Simulation summary

[DFT (r2SCAN)] SrAg2In [#194]: average atomic basin volume of strontium from Bader analysis = 21.3 Å^3, average atomic basin volume of silver from Bader analysis = 27.1 Å^3, average atomic basin volume of indium from Bader analysis = 29.0 Å^3
[r²SCAN+rVV10] Rb2NaBi [#194]: mean Bader effective charge QB of Rb = 0.67 e, mean Bader effective charge QB of Na = 0.74 e, mean Bader effective charge QB of Bi = -2.08 e
[r²SCAN shifted to the HSE06 gap] Rb5Hf2F13 [#12]: n(0) = 1.44, optical dielectric constant = 2.08, n at 589 nm = 1.45, static electronic birefringence = 0.010, birefringence at 589 nm = 0.011, Abbe number = 97
[DFT (r2SCAN)] LaIn [#51]: closest In–In contact distance = 3.29 Å, shortest La–In bond length = 3.40 Å
[hybrid DFT (HSE06)] Rb4Pa3PuS12 [#229] (remark: HSE06 closes the semilocal gap, though in our runs on magnetic salts it nearly always widened so narrow a gap, so its electrons may have settled in another state): calculated VBM–CBM gap = 0.00 eV
[r²SCAN+rVV10] (C6H10N2)Cl2 [#2]: absolute value of the nuclear quadrupole coupling constant of chlorine = 5.45 MHz, highest ν_NQR(Cl) = 3.00 MHz
[r²SCAN+U+rVV10] Fe2TcCl8 [#12]: calculated VBM–CBM gap = 1.17 eV
[hybrid DFT (HSE06)] Ni(SO4)2 [R3]: size of the largest magnetic moment inside any nickel atomic sphere = 1.82 Bohr magnetons, size of the largest magnetic moment inside any oxygen atomic sphere = 0.44 Bohr magnetons